| Crystal | Symmetry | Method | Result | measured |
|---|---|---|---|---|
| U3BN3 | P2/m | r2SCAN | mean atomic volume 13.4 Å^3/atom | - |
| calcium carbonate (CaCO3) | R32 | optB86b-vdW | E_f -2.39 eV per atom | CaCO3 (trigonal, R-3c): formation enthalpy -1207 kJ/mol, or -2.502 eV/atom |